With rev-vdW-DF2//r²SCAN+rVV10, we obtain for the etch step (*O)2SiF2 + HCl(g) → (*O)SiClF2 + *OH (HCl breaking the Si-O back bond; once the site has reacted with 1 HF) on amorphous SiO2 terminated with free OH groups at 1.4 per nm² (at the Si atom initially bonded to two F (1.58, 1.58 Å) and two O (1.59, 1.61 Å), 1.59 Å bond cleaved, 1.45 nm² surface cell) (remark: not checked against measurements; one patch of a glass that a learned potential made; one site of one small amorphous model; the surface is metastable, as it has a lower form) an energy of adsorption before reaction (negative = favourable) of -0.36 eV, an E_rxn (product minus isolated reactants) of 0.21 eV and a net energy change from non-interacting reactants to product at the preferred site among those tested of -0.40 eV.